First-principles data

[RPBE] single Ta atom adsorbed on clean TiN(100), before reaction with the surface (remark: the same calculation in r2SCAN+rVV10 missed its lab check): adatom binding energy E_b, free-atom reference (positive = bound) = 3.42 eV
[r²SCAN+rVV10] α-cristobalite SiO2(101) with 4.9 single silanols per nm², C atom (in C8H23HfN4; bonded to 3 H and N; C-N 1.45 Å; one of 2 alike) of the adsorbed product of the step O-Hf(NEtMe)3* + Me2NNH2 → O-Hf(NEtMe)2(NHNMe2)* + HNEtMe (earlier: Hf(NEtMe)4 binds at O-H and loses NEtMe as HNEtMe), coverage 0.61 per nm² (remark: the product may have lower forms): distance from C to its nearest bonded H neighbour = 1.09 Å, length of the longest carbon–hydrogen bond = 1.10 Å, height above the topmost non-hydrogen atom of the adsorbate-free surface = 3.9 Å
[HISS] H_i in amorphous InGaZnO4, mean over samples, Fermi level at the conduction band minimum, against ½H2 (remark: a learned potential made the glass; the activation energy is too high, to judge by measurements): E_f + E_m (lowest formation energy, long-range migration barrier), q = +1 = 0.72 eV
[r²SCAN+rVV10] amorphous Si3N4 surface with 4.3 NH2 nm⁻² and 4.3 NH nm⁻², reaction [C5H7O2]* + MoCl5 → Cl* + [C5H7O2]MoCl4 at a full inhibitor layer of acetylacetone (enol) (bound by Hacac + NH2* → C5H7O2* + NH3; 3.4 per nm²), less one molecule per cell,, 1.16 nm² of surface per supercell (remark: not checked against measurements; its edge-sharing tetrahedra may be unusually reactive; one patch of a glass that a learned potential made; the slab has a lower form): E_TS relative to the separated reactants = 1.78 eV, activation barrier from the adsorbed state = 3.29 eV, ΔE_rxn (separated reactants → adsorbed products) = -0.25 eV, net reaction energy with reactants and products at infinite separation = -0.76 eV